When a (100) film of Sc2Au2Zn3 (about 9 Å thick (on the ordered crystal's own axes), with Ag for the outermost Au) is calculated with HSE06 hybrid DFT, the vacuum work function is 3.4 eV.